Computed values

GaCd2NaSe2S2 (Fmm2, #42); N12 (remark: doubtful: it includes the strain energy of another functional's geometry); energy of mixing from NaCd2GaS4 and NaCd2GaSe4 in the I-42m structure: 5.408 meV/atom
ordered AlTe0.5S0.5 (R3m, #160); LDA (remark: without LO-TO splitting); highest zone-center phonon frequency: 338 cm-1
Rb2Cs2OIBr (I4mm, #107); optB88-vdW; formation energy: -1.91 eV/atom
Ta2V3 (Fmmm), at 12 GPa; r²SCAN (remark: without LO-TO splitting); highest zone-center phonon frequency: 277 cm-1
GaMoOCl4 (C2, #5); r²SCAN+rVV10; net magnetic moment: 0.14 μB/atom
GaCu2Mn (Fm-3m, #225); HSEsol; volume: 13.1 Å³/atom
ordered Hg0.25Zn0.75S0.25Se0.75 (P3m1, #156); Stillinger-Weber (force field); shear modulus (Hill average): 26.31 GPa; Young's modulus (Hill average): 69.71 GPa; elastic constant C11: 98.95 GPa; elastic constant C12: 48.63 GPa; elastic constant C13: 47.10 GPa; elastic constant C33: 114.2 GPa
FePS (P2_1/c, #14); r²SCAN; volume: 13.0 Å³/atom
AlMg2AgS4 (I-42m, #121); PBEsol; static dielectric constant: 7.4
TiSc2N3 (P-3m1, #164); r²SCAN (remark: doubtful: two programs disagree under PBEsol); Drude plasma energy (along c): 2.982 eV
ordered Cd0.6Hg0.4Se0.4Te0.6 (R3m, #160); r²SCAN; lowest optical phonon at the zone centre (negative if imaginary): 16.42 cm⁻¹
ZnCsI3 (Cmc2_1, #36); MS-B86bl (remark: doubtful); hole mass (harmonic mean over directions): 0.891 m_e
thortveitite (Sc2Si2O7) (C2/m, #12); mBEEF; calculated smallest direct gap: 5.065 eV
RuLi2Cl6 (R-3, #148); r²SCAN+D3(BJ); density: 2.930 g/cm³; mean distance to the nearest neighbour: 2.375 Å; lattice constant a: 6.145 Å; lattice constant c: 17.04 Å; mean distance from the Ru site to its 6 nearest neighbours: 2.337 Å
GaYO2S (P4mm, #99); RPA@r²SCAN; formation energy: -2.63 eV/atom
HfGeO4 (I-4m2, #119); revTPSS; mean electron effective mass: 0.49 m_e
L12 Al3Ti, +4.5% shear deformation between [110] and [001]; HSE06 (remark: without LO-TO splitting); highest zone-center phonon frequency: 371 cm-1
NiGe (P4/nmm), -4.5% biaxial strain in the (110) plane; HSE06 (remark: without LO-TO splitting); highest zone-center phonon frequency: 358 cm-1
SbInSe2 (Cm, #8); PBEsol (remark: doubtful: it relaxed to a cell whose proportions differ from the given one's by over 8%); elastic constant C44: 16.80 GPa; Poisson's ratio (Hill average): 0.301; longitudinal speed of sound in a polycrystal: 3.035 km/s; transverse speed of sound in a polycrystal: 1.620 km/s; elastic Debye temperature: 179.7 K
Ga2Au2ScCa (P-3m1, #164); HSE06 (remark: without LO-TO splitting); highest zone-center phonon frequency: 226 cm-1
Fe2CuAl3 (P4/mmm); TM; density of states within about 0.2 eV of the Fermi level: 0.771 states/eV per atom; spin polarisation near the Fermi level: -14.91 %; largest spin moment on one atom: 0.083 μB
ordered Mg1.75Zn0.25Si (P-43m, #215); PBEsol; formation energy: -0.11 eV/atom
CaCdHgF6 (Imm2), on the lattice of SrCaHgF6; HSE06; calculated smallest direct gap: 4.437 eV
Ni2RhY (C2/m, #12); optB86b-vdW; density of states within about 0.4 eV of the Fermi level: 1.136 states/eV per atom; spin polarisation near the Fermi level: -20.87 %; largest spin moment on one atom: 0.331 μB
In2SiGeO7 (Imma); HSE06; calculated band gap: 3.31 eV
In2AuCuTe4 (I-4, #82); SevenNet-0 (machine-learned potential); shear modulus (Hill average): 10.25 GPa; Young's modulus (Hill average): 28.36 GPa; highest zone-centre vibration of the computed cell: 149.7 cm⁻¹; energy of mixing from AuInTe2 and CuInTe2 in the I-42d structure: -2.591 meV/atom; Poisson's ratio (Hill average): 0.384; longitudinal speed of sound in a polycrystal: 2.935 km/s
ordered Mg0.4Cd0.2Zn0.4Se (I-4m2, #119); HSE06; calculated smallest direct gap: 2.465 eV
Ti4Ag (I4/mmm); PBEsol; lowest optical phonon at the zone centre (negative if imaginary): 97.58 cm⁻¹; resistivity from phonons at 300 K (in the basal plane): 83.50 μΩ cm; resistivity from phonons at 300 K (along c): 92.77 μΩ cm; electron-phonon coupling constant λ: 1.051; electrons' mean free path at 300 K: 1.882 nm
Sb4Se4Br3Cl (P3m1); PET-OMat-S+D3(BJ) (machine-learned potential); shear modulus (Hill average): 11.11 GPa; Young's modulus (Hill average): 28.40 GPa; elastic constant C11: 54.38 GPa; elastic constant C12: 18.70 GPa; elastic constant C13: 10.62 GPa; elastic constant C33: 23.30 GPa
AuCaO2 (C2/m, #12); r²SCAN; bulk modulus: 105 GPa
Tl2PdBr6 (Fm-3m, #225); r²SCAN; mean distance to the nearest neighbour: 2.740 Å; lattice constant a: 10.30 Å; mean distance from the Br site to its first shell of neighbours: 2.481 Å
PdK2O2 (Immm, #71); r²SCAN; highest zone-centre vibration of the computed cell: 535.1 cm⁻¹